Q: What does HSE06 + spin-orbit coupling give for the AlGaN (Al content 25%)/AlGaN (Al content 12.5%) heterojunction, pseudomorphic on Al0.25Ga0.75N(10−10)?
A: The conduction band offset ΔEc (positive if lower in the first layer) is -0.125 eV, the theoretical Eg(first layer) is 3.78 eV and the theoretical Eg(second layer) is 3.55 eV.

Q: What does HSE06 + spin-orbit coupling give for GaSb/Al0.125Ga0.875Sb on GaAs0.0625Sb0.9375(001)?
A: The conduction band offset ΔEc (positive if lower in the first layer) is 0.0667 eV, the valence band offset ΔEv (positive if lower in the second layer) is 0.0598 eV, the theoretical Eg(first layer) is 0.610 eV and the theoretical Eg(second layer) is 0.737 eV.

Q: What does a dielectric-dependent hybrid + spin-orbit coupling give for the β-Al0.25In0.25Ga1.5O3/β-(Al0.25Ga0.75)2O3 heterojunction, pseudomorphic on β-(Al0.25Ga0.75)2O3(−201)?
A: The conduction band offset ΔEc (positive if lower in the first layer) is 0.296 eV, the theoretical Eg(first layer) is 5.12 eV and the theoretical Eg(second layer) is 5.55 eV.

Task: estimate the HSE06 + spin-orbit coupling result for the In0.1875Al0.625Ga0.1875N/GaN heterojunction, pseudomorphic on Al0.3125Ga0.6875N(0001).
Answer: conduction band offset ΔEc (positive if lower in the first layer) -0.153 eV, theoretical Eg(first layer) 3.68 eV and theoretical Eg(second layer) 3.27 eV

Task: estimate the a dielectric-dependent hybrid + spin-orbit coupling result for the β-AlIn0.25Ga0.75O3/β-Ga2O3 heterojunction, pseudomorphic on β-Ga2O3(001).
Answer: conduction band offset ΔEc (positive if lower in the first layer) -0.528 eV, theoretical Eg(first layer) 5.71 eV and theoretical Eg(second layer) 5.04 eV

Task: estimate the HSE06 + spin-orbit coupling result for the SiSn (Sn content 3.125%)/SiGe (Ge content 62.5%) heterojunction, pseudomorphic on Si(110).
Answer: conduction band offset ΔEc (positive if lower in the first layer) 0.154 eV, valence band offset ΔEv (positive if lower in the second layer) -0.527 eV, theoretical Eg(first layer) 0.948 eV and theoretical Eg(second layer) 0.575 eV

Task: estimate the HSE06 + spin-orbit coupling result for Si0.09375Ge0.90625/ZnS0.5Se0.3125Te0.1875 on Ge(110) (remark: this method failed a lab check: barrier for electrons).
Answer: conduction band offset ΔEc (positive if lower in the first layer) 0.0661 eV

Q: What does HSE06 + spin-orbit coupling give for the HgMgTe (Hg content 68.75%)/MgTe heterojunction, pseudomorphic on CdTe(110)?
A: The conduction band offset ΔEc (positive if lower in the first layer) is 1.56 eV, the valence band offset ΔEv (positive if lower in the second layer) is 0.813 eV, the theoretical Eg(first layer) is 0.521 eV and the theoretical Eg(second layer) is 2.89 eV.

Task: estimate the HSE06 + spin-orbit coupling result for In0.25Ga0.75As0.8125Sb0.1875/Al0.0625Ga0.9375As on GaAs(001).
Answer: conduction band offset ΔEc (positive if lower in the first layer) 0.223 eV, valence band offset ΔEv (positive if lower in the second layer) 0.420 eV, theoretical Eg(first layer) 0.731 eV and theoretical Eg(second layer) 1.37 eV

Q: What does HSE06 + spin-orbit coupling give for the SiGe (Ge content 40.625%)/Si heterojunction, pseudomorphic on Si0.59375Ge0.40625(001)?
A: The conduction band offset ΔEc (positive if lower in the first layer) is -0.346 eV, the valence band offset ΔEv (positive if lower in the second layer) is 0.221 eV, the theoretical Eg(first layer) is 0.978 eV and the theoretical Eg(second layer) is 0.854 eV.

Task: estimate the a dielectric-dependent hybrid + spin-orbit coupling result for the β-Al0.75In0.25GaO3/β-(Al0.625Ga0.375)2O3 heterojunction, pseudomorphic on β-Al0.75In0.25GaO3(010).
Answer: conduction band offset ΔEc (positive if lower in the first layer) 0.753 eV, theoretical Eg(first layer) 5.55 eV and theoretical Eg(second layer) 6.40 eV

Task: estimate the a dielectric-dependent hybrid + spin-orbit coupling result for the KTaO3/K0.5Na0.5Ta0.25Sb0.75O3 heterojunction, pseudomorphic on NdScO3(001) (remark: this method failed a lab check: barrier for electrons).
Answer: conduction band offset ΔEc (positive if lower in the first layer) -0.819 eV

Task: estimate the HSE06 + spin-orbit coupling result for the InAs/In0.8125Al0.1875As0.6875P0.3125 heterojunction, pseudomorphic on InP(001).
Answer: conduction band offset ΔEc (positive if lower in the first layer) 0.413 eV, valence band offset ΔEv (positive if lower in the second layer) 0.310 eV, theoretical Eg(first layer) 0.319 eV and theoretical Eg(second layer) 1.04 eV

Q: What does HSE06 + spin-orbit coupling give for In0.8125Al0.125Ga0.0625As/In0.6875Al0.3125As on In0.625Al0.375As(001)?
A: The conduction band offset ΔEc (positive if lower in the first layer) is 0.250 eV, the valence band offset ΔEv (positive if lower in the second layer) is 0.116 eV, the theoretical Eg(first layer) is 0.624 eV and the theoretical Eg(second layer) is 0.990 eV.

Task: estimate the HSE06 + spin-orbit coupling result for the ZnTe/ZnSTe (Te content 75%) heterojunction, pseudomorphic on ZnS0.25Te0.75(001).
Answer: conduction band offset ΔEc (positive if lower in the first layer) -0.476 eV, valence band offset ΔEv (positive if lower in the second layer) 0.274 eV, theoretical Eg(first layer) 2.02 eV and theoretical Eg(second layer) 1.82 eV

Task: estimate the HSE06 + spin-orbit coupling result for the InP/In0.75Ga0.25As0.4375P0.5625 heterojunction, pseudomorphic on In0.75Ga0.25As0.4375P0.5625(001).
Answer: conduction band offset ΔEc (positive if lower in the first layer) -0.150 eV, valence band offset ΔEv (positive if lower in the second layer) -0.204 eV, theoretical Eg(first layer) 1.39 eV and theoretical Eg(second layer) 1.04 eV